DFT results

Crystal & Symmetry & Case & Method & Remark & Result \\
\hline
tetragonal ZnWNb6 & I4/mmm & - & PBEsol & - & lowest ω_opt(Γ) (< 0 if imaginary) 90.29 cm^-1; e-ph resistivity at room temperature (I ∥ ab) 39.93 micro-ohm cm; ρc (phonon-limited, 300 K) 58.11 micro-ohm cm; electron-phonon coupling parameter 1.103; electron MFP at room temperature 2.124 nm \\
rhombohedral ordered PbS0.8Te0.2 & R-3m & - & r2SCAN+rVV10 & - & E_form -0.7 eV atom⁻¹ \\
trigonal ordered In0.5Ga0.5S0.5Te0.5 & P-3m1 & -1.5% (0001) biaxial strain, out-of-plane dimension fixed & r2SCAN+D3(BJ) & doubtful: the gap is so narrow that the bands may be crossed or inverted & calculated min. direct gap 0.091 eV \\
Pt3TeS5 & Cm & - & r2SCAN+D3(BJ) & - & atomic volume 20 Å^3/atom \\
theta-tantalum(III) nitride & P-6m2 & - & optB88-vdW & - & average DOS within approximately ±0.2 eV of the Fermi level 0.034 states/eV per atom \\
Al2LaInSi & I4mm & - & r2SCAN & - & E_form -0.3 eV atom⁻¹ \\
tetragonal AlMnW & I4mm & - & r2SCAN & - & lowest ω_opt(Γ) (< 0 if imaginary) 221.5 cm^-1 \\
VPt5 & Cmmm & - & r2SCAN & - & magnetic moment 0.2 Bohr magnetons per atom \\